Simulation summary

[OFR2] cubic Mn3Ni [Pm-3m]: E_form = -0.1 eV/atom